zinc-blende GaAs (space group F-43m), N on As's site next to a vacancy of Ga, charge -3, C3v symmetry / RPBE at r2SCAN's lattice / mean N–Ga distance over 3 neighbors of the defect N atom in a 64-site cell with one k-point 1.937 Å